We ran HSE06 on O8Pb3Zr [C2/c] and found that its calculated minimum direct energy gap is 1.78 eV, its calculated E_gap with SO coupling is 1.79 eV, its volumetric mass density is 8.80 g/cm³ and its ΔE vs. competing phases is 25 meV per atom. When GeNdOsSi2 [I4mm] is calculated with r2SCAN, the cell volume per atom is 18.5 A^3/atom. When Cu9K(0001) surface [P-3] is calculated with r²SCAN+rVV10, the workfunction is 2.68 eV. We ran r2SCAN on V3Pd22In7 [Fmmm] and found that its largest atomic magnetic moment is 1.59 μ_B, its Js is 0.01 T and its spin polarization ratio at the Fermi energy (absolute value) is 1 %. When In3RhS6(100) surface [Fdd2] (slab: large) is calculated with the study of adsorption in HSE06 (starting from r²SCAN's structures), the E_ads(H) from HSE06 is 0.07 eV. When AgCu4O8Zn [C2/m] is calculated with r2SCAN, the volumetric mass density is 5.85 g/cm³, the ΔE vs. competing phases is 136 meV per atom, the crystal binding energy relative to isolated atoms is 3.63 eV atom⁻¹ and the DOS at the Fermi level is 0.31 per eV per atom. We ran r2SCAN on Al2O6W(211) surface [P42/mnm] and found that its γ_surf is 1.16 J m⁻². When KPb6S24Tc [Pm] is calculated with r²SCAN+rVV10 (remark: the magnetic order is undecided), the largest atomic magnetic moment is 1.71 μ_B, the Js is 0.06 T and the ferromagnetic stabilization energy relative to the lowest competing magnetic order is -4 meV per magnetic atom. We ran r2SCAN on Er2IrK3S6(001) surface [C2/m] and found that its γ_surf is 0.59 J m⁻². We ran a learned potential, on slabs that it relaxed and DFT didn't on N6Ti5 [Cmmm] and found that its average surface energy of the equilibrium crystal shape from slabs relaxed with a machine-learned potential rather than DFT is 1.51 J m⁻², its percentage area of the dominant form in the equilibrium habit, from slabs optimised with a machine-learned interatomic potential and not DFT is 38 %, its flatness of the Wulff polyhedron based on surface slabs relaxed only with a machine-learned force field is 1.18, its elongation of the Wulff polyhedron based on surface slabs relaxed by a machine-learned force field instead of DFT is 1.11 and its ECS sphericity from MLFF-relaxed slabs without DFT relaxation is 0.80. We ran r2SCAN on MoO6W [P21] and found that its net spin moment is 0.00 μB/atom. When a neutral O monovacancy (VO) in mikasaite (Fe2O12S3) is calculated with r²SCAN+rVV10, the vacancy-induced change in total magnetic moment is 0.00 μ_B.